First-principles data

| compound | system | functional | remark | interatomic Br-Sc distance in the activated complex (bond made by the reaction) [Å] | interatomic H-F distance in the activated complex (bond made by the reaction) [Å] | H-Br separation at the saddle point (bond broken in the reaction) [Å] | lower bound on the imaginary frequency of the transition state [cm^-1] |
|---|---|---|---|---|---|---|---|
| ScF3(100) slab at its fivefold-coordinated site | ligand transfer F* + HBr → Br* + HF, which hands Br to a top Sc atom (originally bonded to 5 F), 1.62 nm² cell | r2SCAN+rVV10 | the saddle covers only a later part of the step; the saddle may be that of another motion | 2.68 | 0.93 | 3.52 | 193 |